{"formula": "gaseous Mn(OAc)2", "case": "name: bis(acetato)manganese", "xc": "ωB97M-V//ωB97X-D3(BJ)", "remark": "a ground state's spin is unsure", "Mn 4s weight in the excess-electron MO of the relaxed anion [%]": 61, "O 2p weight in the excess-electron MO of the relaxed anion [%]": 8, "added-electron orbital character not attributable to occupied free-atom shells (geometry-optimized anion) [%]": 27, "root-mean-square radius of the excess electron's orbital at the optimized anion geometry [Å]": 2.2}